When the (10$\bar{3}$) face of luberoite (Pt$_5$Se$_4$) is calculated with r2SCAN, the work function is 5.26 eV. When NiB$_4$O$_7$ in #63 (temperature: 300) is calculated with Boltzmann equation in PET-OMat, on a structure that the potential relaxed and DFT didn't, the mean lattice thermal conductivity at 300 K by the Boltzmann equation in a learned potential is 26.35 W/(m K), the lattice thermal conductivity in its best direction at 300 K by the Boltzmann equation in a learned potential is 27.30 W/(m K), the lattice thermal conductivity in its worst direction at 300 K by the Boltzmann equation in a learned potential is 25.56 W/(m K), the ratio of the best direction's lattice thermal conductivity to the worst's at 300 K by the Boltzmann equation in a learned potential is 1.07, the mean lattice thermal conductivity with one isotope of each element at 300 K by the Boltzmann equation in a learned potential is 27.17 W/(m K) and the mean width of the phonons, as a share of their frequency, at 300 K by the Boltzmann equation in a learned potential is 0.72 %. When the (10$\bar{1}$0) face of Ti$_2$SnO$_6$ in #150 is calculated with r2SCAN, the surface energy is 1.26 J/m². We ran r2SCAN+rVV10 on CdIn$_4$P$_4$Se in #160 and found that its shear modulus is 29 GPa and its Young's modulus is 76 GPa. When Y3Sb2Te in Immm is calculated with r2SCAN+rVV10, the volume is 29.4 Å³ per atom. When PbTi$_3$O$_7$ in #11 is calculated with HSE06 with independent particles, at long wavelengths, the long-wave birefringence by independent particles on HSE06's bands is 0.099 and the long-wave refractive index by independent particles on HSE06's bands is 2.16. When the (120) face of Si$_{12}$C$_{13}$P in #82 is calculated with r2SCAN, the surface energy is 3.34 J/m². We ran Boltzmann equation in r2SCAN+rVV10 on K2MnV2O7 in C2/c (remark: without scattering by spins) and found that its ratio of the best direction's lattice thermal conductivity to the worst's at 300 K by the Boltzmann equation in r2SCAN is 1.28, its lattice thermal conductivity in its worst direction at 300 K by the Boltzmann equation in r2SCAN is 1.16 W/(m K) and its mean lattice thermal conductivity in r2SCAN with dispersion forces at 300 K is 1.28 W/(m K).